{"compound": "gas-phase ion-pair formation e⁻ + YCl2(SMe) → YCl2⁺ + SMe⁻ + e⁻", "method": "ωB97M-V//ωB97X-D3(BJ)", "remark": "not checked against measurements", "thermochemical threshold energy at 0 K [eV]": 8.53}
{"compound": "the gas-phase dissociative electron attachment e⁻ + CH2=CMeCOOMe → CH3C(CH2)C(O)OCH2 + H⁻", "system": "parent molecule: methyl methacrylate", "method": "r²SCAN-D4//ωB97X-D3(BJ)", "remark": "not checked against measurements; a structure keeps a stray imaginary mode", "thermochemical threshold energy at 0 K [eV]": 3.26}
{"compound": "gas-phase DI channel e⁻ + WF₂Cl₂ → 2e⁻ + WF₂Cl⁺ + Cl", "method": "PBE0-D3(BJ)//ωB97X-D3(BJ)", "remark": "not checked against measurements; a ground state's spin is unsure", "thermochemical threshold energy at 0 K [eV]": 12.11}
{"compound": "OAc⁻ formation from gaseous Cu(OAc)₂ by electron-induced ion-pair dissociation, leaving Cu(OAc)⁺", "method": "r²SCAN-D4//ωB97X-D3(BJ)", "remark": "not checked against measurements", "thermochemical threshold energy at 0 K [eV]": 8.99}
{"compound": "gas-phase dissociative electron attachment e⁻ + InMe(vinyl) → In(vinyl) + CH3⁻", "method": "r²SCAN-D4//ωB97X-D3(BJ)", "remark": "not checked against measurements", "thermochemical threshold energy at 0 K [eV]": 1.17}
{"compound": "gas-phase DI channel e⁻ + BBr₃ → 2e⁻ + BBr₂⁺ + Br", "method": "ωB97M-V//ωB97X-D3(BJ)", "remark": "not checked against measurements", "thermochemical threshold energy at 0 K [eV]": 11.26}
{"compound": "gas-phase reaction e + Pd(OH) → OH⁺ + Pd + 2e", "method": "r²SCAN-D4//ωB97X-D3(BJ)", "remark": "not checked against measurements", "thermochemical threshold energy at 0 K [eV]": 15.60}
{"compound": "gas-phase DEA reaction RhCl(CO) + e⁻ → Rh(CO) + Cl⁻", "method": "B2GP-PLYP-D3(BJ)//ωB97X-D3(BJ)", "remark": "not checked against measurements; a ground state's spin is unsure", "thermochemical threshold energy at 0 K [eV]": -0.36}
{"compound": "gas-phase dissociative ionization e⁻ + SiMe2(OSiH3) → SiMe2 + SiH3O⁺ (rearranged) + 2 e⁻", "method": "ωB97M-V//ωB97X-D3(BJ)", "remark": "not checked against measurements", "thermochemical threshold energy at 0 K [eV]": 10.52}
{"compound": "gas-phase ion-pair formation e⁻ + RhCp(CO)(SMe2) → RhCp(CO)⁻ + Me2S⁺ + e⁻", "method": "ωB97M-V//ωB97X-D3(BJ)", "remark": "not checked against measurements", "thermochemical threshold energy at 0 K [eV]": 8.78}
{"compound": "neutral loss of CO on electron ionization of gaseous Ir(CO)(PH₃) (products: Ir(PH₃)⁺ + CO + 2 e⁻)", "method": "r²SCAN-D4//ωB97X-D3(BJ)", "remark": "not checked against measurements", "thermochemical threshold energy at 0 K [eV]": 10.13}
{"compound": "dissociative electron attachment to gas-phase CF₃CH₂I giving CH₂ICF₂⁻ (a weakly bound complex of fragments) + F", "system": "parent molecule: 1,1,1-trifluoro-2-iodoethane", "method": "ωB97M-V//ωB97X-D3(BJ)", "remark": "not checked against measurements", "thermochemical threshold energy at 0 K [eV]": 1.68}
{"compound": "gas-phase DEA reaction TiHF₂ + e⁻ → TiF₂ + H⁻", "method": "r²SCAN-D4//ωB97X-D3(BJ)", "remark": "not checked against measurements", "thermochemical threshold energy at 0 K [eV]": 2.08}
{"compound": "dissociative electron attachment to gas-phase CHFBrI yielding CHFBr⁻ + I", "method": "ωB97M-V//ωB97X-D3(BJ)", "remark": "not checked against measurements", "thermochemical threshold energy at 0 K [eV]": 0.65}
{"compound": "the gas-phase ion-pair formation e⁻ + Ti(NEtMe)3 → Ti(NEtMe)2⁺ (rearranged) + NEtMe⁻ + e⁻", "method": "r²SCAN-D4//ωB97X-D3(BJ)", "remark": "not checked against measurements", "thermochemical threshold energy at 0 K [eV]": 8.08}
{"compound": "gas-phase dissociative ionization e⁻ + SbH2(OiPr) → SbH2 + OiPr⁺ (rearranged) + 2 e⁻", "method": "CCSD(T)//ωB97X-D3(BJ)", "remark": "not checked against measurements", "thermochemical threshold energy at 0 K [eV]": 8.52}